Calculated properties

r2SCAN run on amorphous In-Ga-Zn oxide (In:Ga:Zn = 1:3:2), Zn atom (bonded to 4 O; 3.71 Å from the defect) at an O vacancy holding two H (charge 0; as two H on metals; the missing O was bonded to 1 In, 1 Ga and 2 Zn; nearest metals Zn at 1.7 Å, Ga at 1.9 Å, Zn at 2.3 Å, In at 2.4 Å and Zn at 3.5 Å) (remark: such values missed their lab check; a learned potential made the glass) finished: electric quadrupole interaction constant C_Q(⁶⁷Zn) = 31.1 MHz, EFG tensor asymmetry = 0.32
HSE06 on r2SCAN geometries run on amorphous Ga-Zn oxide (Ga:Zn = 1:1), Zn atom (with a share of the trapped electrons; neighbours O at 1.98, 2.00 and 2.00 Å; nearest metal Ga at 2.33 Å; 4.2 Å from the defect) at interstitial H (charge -1; as a hydroxyl; nearest metals Zn at 2.3 Å, Ga at 2.3 Å, Ga at 2.5 Å, Ga at 3.2 Å and Zn at 3.3 Å) (remark: such values missed their lab check; a learned potential made the glass; it may ionize in a larger cell; metals trap two of the electrons, and in HSE06 such forms are almost never as stable as charge +1; includes a lasting rearrangement of the glass) finished: electric quadrupole interaction constant C_Q(⁶⁷Zn) = -15.4 MHz, EFG tensor asymmetry = 0.66
r2SCAN run on amorphous 1:1:2 indium-gallium-zinc oxide, Zn atom (bonded to 4 O; 3.87 Å from the defect) at an O vacancy holding one H (charge -1; as H on metal; the missing O was bonded to 2 In and 2 Zn; nearest metals Zn at 1.6 Å, In at 1.9 Å, Zn at 2.3 Å, In at 2.8 Å and Zn at 3.5 Å) (remark: such values missed their lab check; a learned potential made the glass; metals trap two of the electrons, and in HSE06 such forms are almost never as stable as charge +1) finished: electric quadrupole interaction constant C_Q(⁶⁷Zn) = 21.3 MHz, EFG tensor asymmetry = 0.27
HSE06 on r2SCAN geometries run on amorphous InGaZnO4, Zn atom (bonded to 4 O at 1.91 to 2.03 Å), defect-free, quenched sample 6 (remark: such values missed their lab check; a learned potential made the glass) finished: electric quadrupole interaction constant C_Q(⁶⁷Zn) = 21.0 MHz
LAK on r2SCAN geometries run on amorphous 5:1:6 indium-gallium-zinc oxide, Zn atom (bonded to 4 O; 2.25 Å from the defect) at an O vacancy (charge +2; the missing O was bonded to 2 In and 2 Zn; nearest metals In at 2.2 Å, Zn at 2.2 Å, Zn at 2.2 Å, In at 2.3 Å and Zn at 3.6 Å) (remark: such values missed their lab check; a learned potential made the glass; includes a lasting rearrangement of the glass) finished: electric quadrupole interaction constant C_Q(⁶⁷Zn) = 21.4 MHz
LAK on r2SCAN geometries run on amorphous In-Zn oxide (In:Zn = 1:3), Zn atom (bonded to 4 O; 3.73 Å from the defect) at an O vacancy holding one H (charge +1; as H on metal; the missing O was bonded to 2 In and 1 Zn; nearest metals Zn at 1.8 Å, In at 2.1 Å, Zn at 2.7 Å, In at 2.7 Å and Zn at 2.9 Å) (remark: such values missed their lab check; a learned potential made the glass; includes a lasting rearrangement of the glass) finished: electric quadrupole interaction constant C_Q(⁶⁷Zn) = 20.3 MHz
HSE06 on r2SCAN geometries run on In-Zn-O in the amorphous phase (In:Zn at. ratio 5:1), Zn atom (bonded to 4 O; 2.95 Å from the defect) at interstitial H (charge -1; as H on metal; nearest metals In at 1.9 Å, In at 2.3 Å, Zn at 2.6 Å, Zn at 2.9 Å and In at 3.2 Å) (remark: such values missed their lab check; a learned potential made the glass; usually not the lowest form at this charge) finished: electric quadrupole interaction constant C_Q(⁶⁷Zn) = 26.0 MHz
r2SCAN run on amorphous In-Ga-Zn oxide (In:Ga:Zn = 1:3:6), Zn atom (bonded to 4 O; 3.90 Å from the defect) at an O vacancy (charge 0; the missing O was bonded to 1 Ga and 3 Zn; nearest metals Zn at 2.1 Å, Zn at 2.1 Å, Zn at 2.5 Å, Ga at 2.6 Å and Ga at 3.1 Å) (remark: such values missed their lab check; a learned potential made the glass; the sign means little, as η is near 1) finished: electric quadrupole interaction constant C_Q(⁶⁷Zn) = -16.0 MHz, EFG tensor asymmetry = 1
r2SCAN run on amorphous 1:1:4 indium-gallium-zinc oxide, Zn atom (neighbours O at 2.00, 2.02 and 2.03 Å; H at 1.64 Å; nearest metal Zn at 3.08 Å; 1.64 Å from the defect) at interstitial H (charge -1; as H on metal; nearest metals Zn at 1.6 Å, Zn at 1.8 Å, In at 2.9 Å, Zn at 3.0 Å and In at 3.3 Å) (remark: such values missed their lab check; a learned potential made the glass; usually not the lowest form at this charge) finished: electric quadrupole interaction constant C_Q(⁶⁷Zn) = 9.2 MHz, EFG tensor asymmetry = 0.75
r2SCAN run on amorphous 3:1:1 indium-gallium-zinc oxide, Zn atom (bonded to 4 O; 3.91 Å from the defect) at an O vacancy (charge 0; the missing O was bonded to 2 In and 1 Zn; nearest metals In at 2.0 Å, Zn at 2.1 Å, In at 2.6 Å, In at 2.7 Å and Ga at 3.4 Å) (remark: such values missed their lab check; a learned potential made the glass; it may ionize in a larger cell) finished: electric quadrupole interaction constant C_Q(⁶⁷Zn) = 16.3 MHz, EFG tensor asymmetry = 0.59
r2SCAN with semicore states run on amorphous 2:2:1 indium-gallium-zinc oxide, Zn atom (bonded to 5 O at 1.89 to 2.29 Å), defect-free, quenched sample 4 (remark: such values missed their lab check; a learned potential made the glass; the sign means little, as η is near 1) finished: electric quadrupole interaction constant C_Q(⁶⁷Zn) = -24.0 MHz
r2SCAN run on In-Zn-O in the amorphous phase (In:Zn at. ratio 1:1), Zn atom (bonded to 4 O; 3.48 Å from the defect) at an O vacancy holding two H (charge 0; as two H on metals; the missing O was bonded to 3 In and 1 Zn; nearest metals Zn at 1.9 Å, In at 2.1 Å, In at 2.2 Å, In at 2.7 Å and Zn at 3.2 Å) (remark: such values missed their lab check; a learned potential made the glass) finished: electric quadrupole interaction constant C_Q(⁶⁷Zn) = 16.5 MHz, EFG tensor asymmetry = 0.66
LAK on r2SCAN geometries run on amorphous In-Zn oxide (In:Zn = 2:1), Zn atom (bonded to 4 O; 3.96 Å from the defect) at an O vacancy (charge +2; the missing O was bonded to 1 In and 3 Zn; nearest metals Zn at 2.0 Å, Zn at 2.0 Å, Zn at 2.3 Å, In at 2.7 Å and In at 3.3 Å) (remark: such values missed their lab check; a learned potential made the glass) finished: electric quadrupole interaction constant C_Q(⁶⁷Zn) = -22.5 MHz
LAK on r2SCAN geometries run on In-Zn-O in the amorphous phase (In:Zn at. ratio 1:2), Zn atom (bonded to 4 O at 1.95 to 2.06 Å), defect-free, quenched sample 2 (remark: such values missed their lab check; a learned potential made the glass) finished: electric quadrupole interaction constant C_Q(⁶⁷Zn) = 19.4 MHz
HSE06 on r2SCAN geometries run on Ga-Zn-O in the amorphous phase (Ga:Zn at. ratio 1:2), Zn atom (bonded to 4 O; 3.60 Å from the defect) at interstitial H (charge +1; as a hydroxyl; nearest metals Zn at 2.5 Å, Zn at 2.5 Å, Zn at 2.5 Å, Zn at 2.9 Å and Ga at 2.9 Å) (remark: such values missed their lab check; a learned potential made the glass) finished: electric quadrupole interaction constant C_Q(⁶⁷Zn) = -21.8 MHz
r2SCAN with semicore states run on amorphous 2:1:2 indium-gallium-zinc oxide, Zn atom (bonded to 6 O at 2.00 to 2.49 Å), defect-free, quenched sample 3 (remark: such values missed their lab check; a learned potential made the glass) finished: electric quadrupole interaction constant C_Q(⁶⁷Zn) = 14.0 MHz
HSE06 on r2SCAN geometries run on amorphous 4:2:3 indium-gallium-zinc oxide, Zn atom (bonded to 4 O at 1.94 to 2.08 Å), defect-free, quenched sample 6 (remark: such values missed their lab check; a learned potential made the glass) finished: electric quadrupole interaction constant C_Q(⁶⁷Zn) = -21.8 MHz
r2SCAN run on amorphous 5:1:3 indium-gallium-zinc oxide, Zn atom (bonded to 4 O; 2.79 Å from the defect) at an O vacancy (charge +2; the missing O was bonded to 2 In and 2 Zn; nearest metals Zn at 2.3 Å, In at 2.6 Å, Zn at 2.8 Å, In at 2.8 Å and Ga at 3.1 Å) (remark: such values missed their lab check; a learned potential made the glass; includes a lasting rearrangement of the glass) finished: electric quadrupole interaction constant C_Q(⁶⁷Zn) = 27.2 MHz, EFG tensor asymmetry = 0.11
r2SCAN run on amorphous 3:1:2 indium-gallium-zinc oxide, Zn atom (bonded to 4 O; 3.44 Å from the defect) at an O vacancy holding two H (charge 0; as two H on metals; the missing O was bonded to 1 In, 1 Ga and 2 Zn; nearest metals Zn at 1.9 Å, Ga at 1.9 Å, Zn at 2.2 Å, In at 2.8 Å and Ga at 3.4 Å) (remark: such values missed their lab check; a learned potential made the glass) finished: electric quadrupole interaction constant C_Q(⁶⁷Zn) = 18.1 MHz, EFG tensor asymmetry = 0.64
r2SCAN with semicore states run on amorphous 2:1:1 indium-gallium-zinc oxide, Zn atom (bonded to 4 O at 1.94 to 2.07 Å), defect-free, quenched sample 5 (remark: such values missed their lab check; a learned potential made the glass) finished: electric quadrupole interaction constant C_Q(⁶⁷Zn) = 18.9 MHz
HSE06 on r2SCAN geometries run on In-Zn-O in the amorphous phase (In:Zn at. ratio 1:5), Zn atom (bonded to 4 O; 3.73 Å from the defect) at interstitial H (charge +1; as a hydroxyl; nearest metals Zn at 2.4 Å, Zn at 2.5 Å, Zn at 2.5 Å, Zn at 2.6 Å and Zn at 2.7 Å) (remark: such values missed their lab check; a learned potential made the glass; includes a lasting rearrangement of the glass) finished: electric quadrupole interaction constant C_Q(⁶⁷Zn) = 18.6 MHz
LAK on r2SCAN geometries run on Ga-Zn-O in the amorphous phase (Ga:Zn at. ratio 2:1), Zn atom (bonded to 4 O; 3.93 Å from the defect) at an O vacancy holding one H (charge +1; as H on metal; the missing O was bonded to 3 Ga; nearest metals Ga at 1.8 Å, Ga at 2.0 Å, Ga at 2.3 Å, Zn at 3.2 Å and Ga at 3.3 Å) (remark: such values missed their lab check; a learned potential made the glass) finished: electric quadrupole interaction constant C_Q(⁶⁷Zn) = 39.3 MHz
HSE06 on r2SCAN geometries run on Ga-Zn-O in the amorphous phase (Ga:Zn at. ratio 1:5), Zn atom (bonded to 4 O at 1.91 to 1.97 Å), defect-free, quenched sample 1 (remark: such values missed their lab check; a learned potential made the glass) finished: electric quadrupole interaction constant C_Q(⁶⁷Zn) = -19.7 MHz